First-principles data

We ran r2SCAN+U+rVV10 on RbCaMn$_2$Br$_8$ (P$\bar{3}$) and found that its average net Bader charge per Rb atom is 0.89 e, its average net Bader charge per Ca atom is 1.56 e, its average net Bader charge per Mn atom is 1.33 e and its average net Bader charge per Br atom is -0.64 e.
When CsAgNiF$_5$ (Imma) is calculated with r2SCAN+U, the average net Bader charge per Cs atom is 0.94 e, the average net Bader charge per Ag atom is 1.15 e, the average net Bader charge per Ni atom is 1.52 e and the average net Bader charge per F atom is -0.72 e.